First-principles data

Compound; Case; Functional; Remark; ICOHP(Br-Mo), mean for added Br bonded to 3 Mo [eV]; avg. Br-Mo bond order from ICOBI, added Br on 3 Mo
initially bare Mo(110), after adsorbing 4.8 Br per nm²; 0.84 nm² cell; r2SCAN+rVV10; from a provisional projection; -1.86; 0.30